First-principles data

harmonic transition-state theory on rev-vdW-DF2 run on SiBrI3(ads) → SiBrI2(ads) + I(ads) on Si-terminated C54-phase TiSi2(111) (remark: this method missed its lab check on barriers) finished: log10 of the rate constant of the forward reaction in s⁻¹ at 200 °C = 11.8, log10 of the rate constant of the forward reaction in s⁻¹ at 300 °C = 12.0, log10 of the rate constant of the forward reaction in s⁻¹ at 400 °C = 12.1, log10 of the reverse rate constant in s⁻¹ at 300 °C, per site at unit coverages = 0.6, base-10 logarithm of the reactive sticking coefficient at 300 °C = -0.1
harmonic transition-state theory on r2SCAN+rVV10//rev-vdW-DF2 run on reaction Ti(CH3)2Cp2* → Ti(CH3)Cp2* + CH3* on Al-terminated Al3Ti(110) (remark: the same calculation in rev-vdW-DF2 missed its lab check on barriers; may include the slab's own magnetism; it probably has a faster way to split; an earlier saddle may be higher) finished: log10 of the rate constant of the forward reaction in s⁻¹ at 200 °C = 12.6, log10 of the rate constant of the forward reaction in s⁻¹ at 300 °C = 12.8, log10 of the rate constant of the forward reaction in s⁻¹ at 400 °C = 12.9, log10 of the reverse rate constant in s⁻¹ at 300 °C, per site at unit coverages = 10.0, base-10 logarithm of the reactive sticking coefficient at 300 °C = 0.0
harmonic transition-state theory on r2SCAN+rVV10//rev-vdW-DF2 run on Al(N(CH3)2)F* → AlF* + N(CH3)2* on the Al-terminated γ-TiAl(110) surface (remark: the same calculation in rev-vdW-DF2 missed its lab check on barriers; the slab's lower magnetic state isn't used) finished: log10 of the rate constant of the forward reaction in s⁻¹ at 200 °C = 3.0, log10 of the rate constant of the forward reaction in s⁻¹ at 300 °C = 4.8, log10 of the rate constant of the forward reaction in s⁻¹ at 400 °C = 6.1, log10 of the reverse rate constant in s⁻¹ at 300 °C, per site at unit coverages = 8.6
harmonic transition-state theory on RPBE//rev-vdW-DF2 run on Si-terminated CoSi2(111): SiHOC(CH3)(CHC(CH3)(O))* -> SiOC(CH3)(CHC(CH3)(O))* + H* finished: log10 of the rate constant of the forward reaction in s⁻¹ at 200 °C = 2.3, log10 of the rate constant of the forward reaction in s⁻¹ at 300 °C = 4.3, log10 of the rate constant of the forward reaction in s⁻¹ at 400 °C = 5.6, log10 of the reverse rate constant in s⁻¹ at 300 °C, per site at unit coverages = -1.6
harmonic transition-state theory on r2SCAN+rVV10//rev-vdW-DF2 run on Ru(CO)2* dissociation into Ru(CO)* and CO* on Ru(0001) (remark: the same calculation in rev-vdW-DF2 missed its lab check on barriers) finished: log10 of the rate constant of the forward reaction in s⁻¹ at 200 °C = 8.0, log10 of the rate constant of the forward reaction in s⁻¹ at 300 °C = 9.0, log10 of the rate constant of the forward reaction in s⁻¹ at 400 °C = 9.7, log10 of the reverse rate constant in s⁻¹ at 300 °C, per site at unit coverages = 10.1
harmonic transition-state theory on r2SCAN+rVV10//rev-vdW-DF2 run on Rh(hfac)(CO)2* → Rh(CO)2* + hfac* on the Rh(111) surface, hfac: hexafluoroacetylacetonate (remark: the same calculation in rev-vdW-DF2 missed its lab check on barriers; the slab's lower magnetic state isn't used) finished: log10 of the rate constant of the forward reaction in s⁻¹ at 200 °C = 3.7, log10 of the rate constant of the forward reaction in s⁻¹ at 300 °C = 5.3, log10 of the rate constant of the forward reaction in s⁻¹ at 400 °C = 6.4, log10 of the reverse rate constant in s⁻¹ at 300 °C, per site at unit coverages = 6.1, base-10 logarithm of the reactive sticking coefficient at 300 °C = 0.0
harmonic transition-state theory on RPBE//rev-vdW-DF2 run on NO* dissociation to N* and O* on the Si-terminated NbSi2(10-12) surface (remark: the surface itself rearranges) finished: log10 of the rate constant of the forward reaction in s⁻¹ at 200 °C = 10.3, log10 of the rate constant of the forward reaction in s⁻¹ at 300 °C = 10.9, log10 of the rate constant of the forward reaction in s⁻¹ at 400 °C = 11.2, log10 of the reverse rate constant in s⁻¹ at 300 °C, per site at unit coverages = -15.9
harmonic transition-state theory on r2SCAN+rVV10//rev-vdW-DF2 run on *CH3OH → *CH2OH + *H on Al3Ta(110) (Al-terminated) (remark: the same calculation in rev-vdW-DF2 missed its lab check on barriers) finished: log10 of the rate constant of the forward reaction in s⁻¹ at 200 °C = -4.0, log10 of the rate constant of the forward reaction in s⁻¹ at 300 °C = -1.2, log10 of the rate constant of the forward reaction in s⁻¹ at 400 °C = 0.8, base-10 logarithm of the reactive sticking coefficient at 300 °C = -10.5
harmonic transition-state theory on rev-vdW-DF2 run on loss of one F atom from adsorbed Al(CH3)2ClF to the Al/Rh-terminated RhAl(110) surface, leaving Al(CH3)2Cl* and F* (remark: this method missed its lab check on barriers; only an estimate, as no saddle converged) finished: log10 of the rate constant of the forward reaction in s⁻¹ at 200 °C = 2.2, log10 of the rate constant of the forward reaction in s⁻¹ at 300 °C = 3.9, log10 of the rate constant of the forward reaction in s⁻¹ at 400 °C = 5.1, log10 of the reverse rate constant in s⁻¹ at 300 °C, per site at unit coverages = 7.3
harmonic transition-state theory on optB88-vdW//rev-vdW-DF2 run on bond scission of adsorbed MoO(C2H5)F3 that gives MoO(C2H4)F3* and H* on molybdenum (110) (remark: the same calculation in rev-vdW-DF2 missed its lab check on barriers) finished: log10 of the rate constant of the forward reaction in s⁻¹ at 200 °C = 5.8, log10 of the rate constant of the forward reaction in s⁻¹ at 300 °C = 7.0, log10 of the rate constant of the forward reaction in s⁻¹ at 400 °C = 7.9, log10 of the reverse rate constant in s⁻¹ at 300 °C, per site at unit coverages = 1.3
harmonic transition-state theory on rev-vdW-DF2 run on Si(CH3)2(OH)* dissociation into Si(CH3)(OH)* and CH3* on W(110) (remark: this method missed its lab check on barriers) finished: log10 of the rate constant of the forward reaction in s⁻¹ at 200 °C = 7.2, log10 of the rate constant of the forward reaction in s⁻¹ at 300 °C = 8.2, log10 of the rate constant of the forward reaction in s⁻¹ at 400 °C = 8.9, log10 of the reverse rate constant in s⁻¹ at 300 °C, per site at unit coverages = 4.1
harmonic transition-state theory on rev-vdW-DF2 run on CCHC(CHC)CHC* dissociation into CCHCCHC* and CHC* on Co(0001) (remark: this method missed its lab check on barriers) finished: log10 of the rate constant of the forward reaction in s⁻¹ at 200 °C = 2.2, log10 of the rate constant of the forward reaction in s⁻¹ at 300 °C = 4.2, log10 of the rate constant of the forward reaction in s⁻¹ at 400 °C = 5.6, log10 of the reverse rate constant in s⁻¹ at 300 °C, per site at unit coverages = 4.8
harmonic transition-state theory on RPBE//rev-vdW-DF2 run on loss of one Cl atom from adsorbed AlClI2 to the Al/Ni-terminated NiAl(110) surface, leaving AlI2* and Cl* (remark: a pose with a barely broken bond is lower) finished: log10 of the rate constant of the forward reaction in s⁻¹ at 200 °C = 8.4, log10 of the rate constant of the forward reaction in s⁻¹ at 300 °C = 9.2, log10 of the rate constant of the forward reaction in s⁻¹ at 400 °C = 9.7
harmonic transition-state theory on RPBE//rev-vdW-DF2 run on the reaction N2H4* + Cl* → NH2NH* + HCl* on N-terminated ε-TaN(10-11) (remark: probably too high; only an estimate, as no saddle converged; a reactant or product has no intact minimum) finished: log10 k_fwd (s⁻¹ per site, unit coverages) at 200 °C = -1.7, log10 k_fwd (s⁻¹ per site, unit coverages) at 300 °C = 1.3, log10 k_fwd (s⁻¹ per site, unit coverages) at 400 °C = 3.5
harmonic transition-state theory on rev-vdW-DF2 run on the reaction Cu(dmap)2* → Cu(dmap)* + dmap* on Al-terminated θ-CuAl2(001) precovered with 1.6 dmap per nm², 1.83 nm² cell, dmap: 1-dimethylamino-2-propoxide (remark: this method missed its lab check on clean surfaces' barriers; the layer rearranges into a higher form than its reference, and a lower one may exist; the surface itself rearranges; the barrier may be far too high, as the top wasn't joined to the reactant; no saddle, as the path falls straight to the products; may be too fast, as any rise to the separated fragments isn't counted) finished: log10 of the rate constant of the forward reaction in s⁻¹ at 200 °C = 4.3, log10 of the rate constant of the forward reaction in s⁻¹ at 300 °C = 5.6, log10 of the rate constant of the forward reaction in s⁻¹ at 400 °C = 6.6
harmonic transition-state theory on rev-vdW-DF2 run on surface decomposition of SiI3CH3* to SiI2CH3* + I* on the Si termination of tetragonal-phase WSi2(112) (remark: this method missed its lab check on barriers) finished: log10 of the rate constant of the forward reaction in s⁻¹ at 200 °C = 10.4, log10 of the rate constant of the forward reaction in s⁻¹ at 300 °C = 10.9, log10 of the rate constant of the forward reaction in s⁻¹ at 400 °C = 11.2, log10 of the reverse rate constant in s⁻¹ at 300 °C, per site at unit coverages = -2.8, base-10 logarithm of the reactive sticking coefficient at 300 °C = -0.3
harmonic transition-state theory on optB88-vdW//rev-vdW-DF2 run on the reaction CH3CH* → CH3C* + H* on Ni-terminated δ-Ni2Si(100) (axes b < a < c) (remark: the same calculation in rev-vdW-DF2 missed its lab check on barriers) finished: log10 of the rate constant of the forward reaction in s⁻¹ at 200 °C = 5.4, log10 of the rate constant of the forward reaction in s⁻¹ at 300 °C = 6.8, log10 of the rate constant of the forward reaction in s⁻¹ at 400 °C = 7.8, log10 of the reverse rate constant in s⁻¹ at 300 °C, per site at unit coverages = 9.4
harmonic transition-state theory on RPBE//rev-vdW-DF2 run on reaction Rh(C2H4)(Cp)* → Rh(Cp)* + C2H4* on Si-terminated MnP-type RhSi(011) (axes b < a < c) finished: log10 of the rate constant of the forward reaction in s⁻¹ at 200 °C = 10.2, log10 of the rate constant of the forward reaction in s⁻¹ at 300 °C = 10.9, log10 of the rate constant of the forward reaction in s⁻¹ at 400 °C = 11.4, log10 of the reverse rate constant in s⁻¹ at 300 °C, per site at unit coverages = 1.3
harmonic transition-state theory on RPBE//rev-vdW-DF2 run on the reaction Ir(MeCp)(chd)* → Ir(chd)* + (MeCp)* on Ir(111) precovered with 1.2 (MeCp) per nm², 1.61 nm² cell, chd: 1,3-cyclohexadiene (remark: the path may rise further; only an estimate, as no saddle converged; may be too fast, as any rise to the separated fragments isn't counted; the reactant is unbound in this method, so this means little) finished: log10 of the rate constant of the forward reaction in s⁻¹ at 200 °C = -11.4, log10 of the rate constant of the forward reaction in s⁻¹ at 300 °C = -7.5, log10 of the rate constant of the forward reaction in s⁻¹ at 400 °C = -4.8
harmonic transition-state theory on optB88-vdW//rev-vdW-DF2 run on elementary step CH3NCH* + * → CH3N* + CH* on Si-terminated Mo3Si(110) (remark: the same calculation in rev-vdW-DF2 missed its lab check on barriers) finished: log10 of the rate constant of the forward reaction in s⁻¹ at 200 °C = 4.2, log10 of the rate constant of the forward reaction in s⁻¹ at 300 °C = 5.8, log10 of the rate constant of the forward reaction in s⁻¹ at 400 °C = 7.0, log10 of the reverse rate constant in s⁻¹ at 300 °C, per site at unit coverages = 2.9
harmonic transition-state theory on optB88-vdW//rev-vdW-DF2 run on *Al(CH3)ClF → *Al(CH3)F + *Cl on RuAl(100) (Al-terminated) (remark: the same calculation in rev-vdW-DF2 missed its lab check on barriers) finished: log10 of the rate constant of the forward reaction in s⁻¹ at 200 °C = 7.2, log10 of the rate constant of the forward reaction in s⁻¹ at 300 °C = 8.2, log10 of the rate constant of the forward reaction in s⁻¹ at 400 °C = 9.0, log10 of the reverse rate constant in s⁻¹ at 300 °C, per site at unit coverages = 11.7, base-10 logarithm of the reactive sticking coefficient at 300 °C = 0.0
harmonic transition-state theory on optB88-vdW//rev-vdW-DF2 run on *SiClF2 → *SiClF + *F on Mo5Si3(110) (Si-terminated) (remark: the same calculation in rev-vdW-DF2 missed its lab check on barriers) finished: log10 of the rate constant of the forward reaction in s⁻¹ at 200 °C = 6.5, log10 of the rate constant of the forward reaction in s⁻¹ at 300 °C = 7.6, log10 of the rate constant of the forward reaction in s⁻¹ at 400 °C = 8.4, log10 of the reverse rate constant in s⁻¹ at 300 °C, per site at unit coverages = 8.2
harmonic transition-state theory on r2SCAN+rVV10//rev-vdW-DF2 run on reaction AlCpI* → AlI* + (Cp)* on Al/Ir-terminated IrAl(110) (remark: the same calculation in rev-vdW-DF2 missed its lab check on barriers; DFT didn't follow the whole path) finished: log10 of the rate constant of the forward reaction in s⁻¹ at 200 °C = 3.3, log10 of the rate constant of the forward reaction in s⁻¹ at 300 °C = 5.3, log10 of the rate constant of the forward reaction in s⁻¹ at 400 °C = 6.7, log10 of the reverse rate constant in s⁻¹ at 300 °C, per site at unit coverages = 7.5
harmonic transition-state theory on r2SCAN+rVV10//rev-vdW-DF2 run on loss of one F atom from adsorbed Ti(NH3)F2 to the N/Ti-terminated TiN(100) surface, leaving Ti(NH3)F* and F* (remark: the same calculation in rev-vdW-DF2 missed its lab check on barriers) finished: log10 of the rate constant of the forward reaction in s⁻¹ at 200 °C = -2.6, log10 of the rate constant of the forward reaction in s⁻¹ at 300 °C = 0.1, log10 of the rate constant of the forward reaction in s⁻¹ at 400 °C = 2.0, log10 of the reverse rate constant in s⁻¹ at 300 °C, per site at unit coverages = 12.4
harmonic transition-state theory on r2SCAN+rVV10//rev-vdW-DF2 run on elementary step Mo(NH)Cl4* → Mo(HCl)NCl3* on β-Mo2N(001) with Mo/N termination (remark: the same calculation in rev-vdW-DF2 missed its lab check on barriers; no saddle was found on the path) finished: log10 of the rate constant of the forward reaction in s⁻¹ at 200 °C = -2.1, log10 of the rate constant of the forward reaction in s⁻¹ at 300 °C = 1.0, log10 of the rate constant of the forward reaction in s⁻¹ at 400 °C = 3.2
harmonic transition-state theory on optB88-vdW//rev-vdW-DF2 run on *CH3C(CH2)NCHC → *CH2C(CH2)NCHC + *H on NiSi2(111) (Si-terminated) (remark: the same calculation in rev-vdW-DF2 missed its lab check on barriers) finished: log10 of the rate constant of the forward reaction in s⁻¹ at 200 °C = 6.0, log10 of the rate constant of the forward reaction in s⁻¹ at 300 °C = 7.1, log10 of the rate constant of the forward reaction in s⁻¹ at 400 °C = 7.9, log10 of the reverse rate constant in s⁻¹ at 300 °C, per site at unit coverages = 4.8
harmonic transition-state theory on optB88-vdW//rev-vdW-DF2 run on conversion of the ring species cyclo[CH2CH2CH2CH2CH2]* to cyclo[CH2CH2CH2CH2CH]* with release of H* onto Al/Co-terminated CoAl(110) (remark: the same calculation in rev-vdW-DF2 missed its lab check on barriers) finished: log10 of the rate constant of the forward reaction in s⁻¹ at 200 °C = 5.9, log10 of the rate constant of the forward reaction in s⁻¹ at 300 °C = 7.2, log10 of the rate constant of the forward reaction in s⁻¹ at 400 °C = 8.0, log10 of the reverse rate constant in s⁻¹ at 300 °C, per site at unit coverages = 8.0, base-10 logarithm of the reactive sticking coefficient at 300 °C = -4.1
harmonic transition-state theory on r2SCAN+rVV10//rev-vdW-DF2 run on the reaction CH2CCHC(CH2)O* → CH2CCHCCH2* + O* on Si-terminated PtSi(011) (axes b < a < c) (remark: the same calculation in rev-vdW-DF2 missed its lab check on barriers) finished: log10 of the rate constant of the forward reaction in s⁻¹ at 200 °C = -4.3, log10 of the rate constant of the forward reaction in s⁻¹ at 300 °C = -1.1, log10 of the rate constant of the forward reaction in s⁻¹ at 400 °C = 1.1
harmonic transition-state theory on r2SCAN+rVV10//rev-vdW-DF2 run on decomposition IrF5* → IrF4* + F* over Si-terminated IrSi(011), indexed with b < a < c (remark: the same calculation in rev-vdW-DF2 missed its lab check on barriers) finished: log10 of the rate constant of the forward reaction in s⁻¹ at 200 °C = 11.3, log10 of the rate constant of the forward reaction in s⁻¹ at 300 °C = 11.6, log10 of the rate constant of the forward reaction in s⁻¹ at 400 °C = 11.8, log10 of the reverse rate constant in s⁻¹ at 300 °C, per site at unit coverages = -7.0
harmonic transition-state theory on optB88-vdW//rev-vdW-DF2 run on bond scission of adsorbed AlH3 that gives AlH2* and H* on nickel (111) (remark: the same calculation in rev-vdW-DF2 missed its lab check on barriers; a reactant or product has no intact minimum; further bonds break past the saddle) finished: log10 of the rate constant of the forward reaction in s⁻¹ at 200 °C = 12.8, log10 of the rate constant of the forward reaction in s⁻¹ at 300 °C = 12.9, log10 of the rate constant of the forward reaction in s⁻¹ at 400 °C = 13.0, base-10 logarithm of the reactive sticking coefficient at 300 °C = 0.0